Computed values

M'-YTaO4 (P2/c) (+1.6% uniaxial strain along [100], other dimensions held) was studied in DFT-PBE, where its hole effective mass (harmonic mean over directions) equals 2.250 m_e, its strain energy equals 2.584 meV/atom and its applied uniaxial stress (σ > 0 for tension) equals 4.475 GPa.

HfSi3C4 (P3m1) (at 5 GPa) was studied in DFT-PBE, where its hole effective mass (harmonic mean over directions) equals 2.337 m_e.

InSc2N3 (Cmc21) (on the lattice of InGa2N3) was studied in DFT-PBEsol (remark: doubtful), where its hole effective mass (harmonic mean over directions) equals 3.485 m_e.

Within PBE+D3, ordered GaTe0.375Se0.375S0.25 (Pm) is found to have a hole effective mass (harmonic mean over directions) of 0.295 m_e.

ordered In0.25Ga0.75Se0.25S0.75 (P3m1) was studied in PBEsol+D3(BJ), where its hole effective mass (harmonic mean over directions) equals 0.305 m_e.

Within DFT-PBE, ordered Ge0.5Si0.5O2 (P2_1) is found to have a hole effective mass (harmonic mean over directions) of 2.835 m_e.

K4ZnP2 (R-3m) (under +4.5% shear between [0001] and [1-100]) was studied in SCAN (remark: doubtful), where its hole effective mass (harmonic mean over directions) equals 2.695 m_e.

ordered Hf0.75Zr0.25O2 (I-42m) was studied in DFT-PBE (remark: doubtful), where its hole effective mass (harmonic mean over directions) equals 1.273 m_e.

In5AlP6 (Cm) (-1.5% uniaxial deformation along [001]) was studied in RPBE, where its hole effective mass (harmonic mean over directions) equals 0.203 m_e.

Within mBJ, Bi2Ga2Al2Se9 (Pbam) is found to have a hole effective mass (harmonic mean over directions) of 2.246 m_e.

Within vdW-DF-cx, Cs3NbO8 (I-42m) (remark: doubtful) is found to have a hole effective mass (harmonic mean over directions) of 4.629 m_e.

AlBN2 (Amm2) was studied in rev-vdW-DF2 (remark: doubtful), where its hole effective mass (harmonic mean over directions) equals 1.070 m_e.

Within DFT (LDA), Ga7Te10 (R32) is found to have a hole effective mass (harmonic mean over directions) of 1.925 m_e.

LiNbS3 (R3c) (-4.5% biaxial strain in the (0001) plane, other dimensions held) was studied in DFT-PBE, where its hole effective mass (harmonic mean over directions) equals 0.540 m_e, its strain energy equals 30.03 meV/atom and its avg. in-plane stress (+ = tension) equals -6.010 GPa.

Within DFT-PBEsol, chalcopyrite MgSnAs2 is found to have a hole effective mass (harmonic mean over directions) of 0.114 m_e, a G_Hill of 21.49 GPa, a Young's modulus E in the Hill approximation of 56.57 GPa, an elastic constant C11 of 69.75 GPa and an elastic constant C12 of 41.63 GPa.

MgGe2ZrO5 (P3m1) (biaxially strained by -0.75% in the (0001) plane) was studied in optB88-vdW, where its hole effective mass (harmonic mean over directions) equals 4.359 m_e.